Calculated properties

PBE0-D3(BJ)//ωB97X-D3(BJ) run on the gas-phase dissociative electron attachment e⁻ + SbH2Me → SbH2 + CH3⁻ (remark: not checked against measurements) finished: thermodynamic threshold energy at 0 K = 2.43 eV
PBE0-D3(BJ)//ωB97X-D3(BJ) run on gas-phase ion-pair dissociation e⁻ + SbF2Cl → SbFCl⁺ + F⁻ + e⁻ (remark: not checked against measurements) finished: thermodynamic threshold energy at 0 K = 9.92 eV
B2GP-PLYP-D3(BJ)//ωB97X-D3(BJ) run on gas-phase dissociative ionization e⁻ + Ir(iPr-amd)(CO)2 → Ir(CO)2 + iPr-amd⁺ (rearranged) + 2 e⁻, iPr-amd: N,N'-diisopropylacetamidinato (remark: not checked against measurements) finished: thermodynamic threshold energy at 0 K = 10.27 eV
ωB97M-V//ωB97X-D3(BJ) run on gas-phase ion-pair dissociation e⁻ + RhCl(CO) → Rh(CO)⁺ + Cl⁻ + e⁻ (remark: not checked against measurements; a ground state's spin is unsure) finished: thermodynamic threshold energy at 0 K = 7.38 eV
r²SCAN-D4//ωB97X-D3(BJ) run on gas-phase dissociative electron attachment e⁻ + CH2(SiMe3)2 → (CH3)2SiCH2Si(CH3)3⁻ + CH3, parent molecule: bis(trimethylsilyl)methane (remark: not checked against measurements) finished: thermodynamic threshold energy at 0 K = 2.74 eV
r²SCAN-D4//ωB97X-D3(BJ) run on gas-phase DEA reaction IrBr(CO)3 + e⁻ → Ir(CO)3⁻ + Br (remark: not checked against measurements) finished: thermodynamic threshold energy at 0 K = 0.74 eV
CCSD(T)//ωB97X-D3(BJ) run on dissociative electron attachment to gas-phase WCl3(NH2) forming NH2⁻ and WCl3 (remark: not checked against measurements) finished: thermodynamic threshold energy at 0 K = 2.82 eV
PBE0-D3(BJ)//ωB97X-D3(BJ) run on the gas-phase dissociative electron attachment e⁻ + Al(NCO)2 → Al(NCO)⁻ + NCO (remark: not checked against measurements) finished: thermodynamic threshold energy at 0 K = 2.96 eV
r²SCAN-D4//ωB97X-D3(BJ) run on gas-phase ion-pair formation e⁻ + Cu(acac)(SMe2) → Cu(acac)⁻ + Me2S⁺ + e⁻, acac: acetylacetonato (remark: not checked against measurements) finished: thermodynamic threshold energy at 0 K = 9.43 eV
PBE0-D3(BJ)//ωB97X-D3(BJ) run on gas-phase dissociative ionization e⁻ + CF2=CFCH=CH2 → C2F3 + C2H3⁺ + 2 e⁻, parent molecule: 1,1,2-trifluoro-1,3-butadiene finished: thermodynamic threshold energy at 0 K = 13.96 eV
PBE0-D3(BJ)//ωB97X-D3(BJ) run on gas-phase ion-pair dissociation e⁻ + SiF2(NCO) → SiF(NCO)⁺ + F⁻ + e⁻ (remark: not checked against measurements) finished: thermodynamic threshold energy at 0 K = 11.10 eV
ωB97M-V//ωB97X-D3(BJ) run on dissociative electron ionisation of an isolated NbO(OH) molecule into NbO⁺, neutral OH and 2 outgoing electrons (remark: not checked against measurements) finished: thermodynamic threshold energy at 0 K = 11.68 eV
B2GP-PLYP-D3(BJ)//ωB97X-D3(BJ) run on electron-induced breakup of a free W(N2) molecule into atomic tungsten, the N2⁺ cation and 2 outgoing electrons (remark: not checked against measurements; includes a large, rough spin-orbit shift; a ground state's spin is unsure) finished: thermodynamic threshold energy at 0 K = 16.30 eV
ωB97M-V//ωB97X-D3(BJ) run on gas-phase dissociative ionization e⁻ + SnH3(NMe2) → SnH2(NMe2)⁺ + H + 2 e⁻ (remark: not checked against measurements) finished: thermodynamic threshold energy at 0 K = 9.64 eV
r²SCAN-D4//ωB97X-D3(BJ) run on gas-phase dissociative ionization e⁻ + Ru(EtCp)Me(CO) → RuMe(CO)⁺ + EtCp + 2 e⁻ (remark: not checked against measurements) finished: thermodynamic threshold energy at 0 K = 11.20 eV
r²SCAN-D4//ωB97X-D3(BJ) run on gas-phase DEA reaction InCl2(NSi2H6) + e⁻ → InCl(NSi2H6) + Cl⁻ (remark: not checked against measurements) finished: thermodynamic threshold energy at 0 K = 0.14 eV
PBE0-D3(BJ)//ωB97X-D3(BJ) run on the gas-phase dissociative ionization e⁻ + NSi2H6 → SiH3N⁺ (rearranged) + SiH3 + 2 e⁻, parent molecule: disilylaminyl radical (remark: not checked against measurements) finished: thermodynamic threshold energy at 0 K = 10.96 eV
B2GP-PLYP-D3(BJ)//ωB97X-D3(BJ) run on gas-phase dissociative ionization e⁻ + AlF3(py) → AlF2(py) + F⁺ + 2 e⁻, py: pyridine (remark: not checked against measurements) finished: thermodynamic threshold energy at 0 K = 24.50 eV
ωB97M-V//ωB97X-D3(BJ) run on gas-phase dissociative ionization e⁻ + MoCl5(OMe2) → MoCl5 + Me2O⁺ + 2 e⁻ (remark: not checked against measurements) finished: thermodynamic threshold energy at 0 K = 10.40 eV
PBE0-D3(BJ)//ωB97X-D3(BJ) run on gas-phase reaction e + AgCl(C2H4) → Ag(C2H4) + Cl⁺ + 2e (remark: not checked against measurements) finished: thermodynamic threshold energy at 0 K = 17.15 eV
B2GP-PLYP-D3(BJ)//ωB97X-D3(BJ) run on electron-induced heterolytic dissociation Ir(SiH3)(CO)2 → Ir(SiH3)(CO)⁻ + CO⁺ in the gas phase (remark: not checked against measurements; includes a large, rough spin-orbit shift) finished: thermodynamic threshold energy at 0 K = 14.19 eV
B2GP-PLYP-D3(BJ)//ωB97X-D3(BJ) run on the gas-phase dissociative electron attachment e⁻ + GaMe3(AsH3) → GaMe3⁻ + AsH3 (remark: not checked against measurements) finished: thermodynamic threshold energy at 0 K = 0.48 eV
PBE0-D3(BJ)//ωB97X-D3(BJ) run on gas-phase ion-pair formation e⁻ + ZrEt → Zr⁺ + C2H5⁻ + e⁻ (remark: not checked against measurements; a ground state's spin is unsure; an atom's spin-orbit lowering may be too small) finished: thermodynamic threshold energy at 0 K = 9.19 eV
B2GP-PLYP-D3(BJ)//ωB97X-D3(BJ) run on gas-phase dissociative ionization e⁻ + FeCp(NH2) → Fe(NH2)⁺ + Cp + 2 e⁻ (remark: not checked against measurements) finished: thermodynamic threshold energy at 0 K = 10.85 eV
ωB97M-V//ωB97X-D3(BJ) run on gas-phase ion-pair formation e⁻ + InPhCl2 → InPhCl⁺ + Cl⁻ + e⁻ (remark: not checked against measurements) finished: thermodynamic threshold energy at 0 K = 7.18 eV
r²SCAN-D4//ωB97X-D3(BJ) run on gas-phase reaction e + YHCl2 → YHCl + Cl⁺ + 2e (remark: not checked against measurements) finished: thermodynamic threshold energy at 0 K = 18.38 eV
PBE0-D3(BJ)//ωB97X-D3(BJ) run on gas-phase dissociative ionization e⁻ + SnMeBr → SnMe⁺ + Br + 2 e⁻ (remark: not checked against measurements) finished: thermodynamic threshold energy at 0 K = 10.25 eV
r²SCAN-D4//ωB97X-D3(BJ) run on gas-phase dissociative electron attachment e⁻ + SiF2(OtBu) → SiF(OtBu) + F⁻ (remark: not checked against measurements) finished: thermodynamic threshold energy at 0 K = 1.51 eV
PBE0-D3(BJ)//ωB97X-D3(BJ) run on dissociative electron attachment to gas-phase V(OH)3 forming OH⁻ and V(OH)2 (remark: not checked against measurements) finished: thermodynamic threshold energy at 0 K = 2.25 eV
B2GP-PLYP-D3(BJ)//ωB97X-D3(BJ) run on gas-phase dissociative ionization e⁻ + SrCp → Sr⁺ + Cp + 2 e⁻ (remark: not checked against measurements) finished: thermodynamic threshold energy at 0 K = 8.71 eV
ωB97M-V//ωB97X-D3(BJ) run on process e⁻ + GaCl(AsH3) → GaCl⁻ + AsH3 (DEA, gas phase) (remark: not checked against measurements) finished: thermodynamic threshold energy at 0 K = -0.07 eV
CCSD(T)//ωB97X-D3(BJ) run on gas-phase dissociative electron attachment e⁻ + Ru(dmbd) → Ru⁻ + dmbd, dmbd: 2,3-dimethylbutadiene (remark: not checked against measurements; some of this molecule's thresholds have a large triples correction; an atom's spin-orbit lowering may be too small) finished: thermodynamic threshold energy at 0 K = 1.54 eV